{"formula": "B_Si + H near the Si4O5N2/Si(001) interface", "case": "7.7 Å into the Si from interface 1", "xc": "TASK", "remark": "one site in one model; shallow levels aren't counted", "equilibrium charge state for any Fermi level position in the Si gap [e]": 0.00}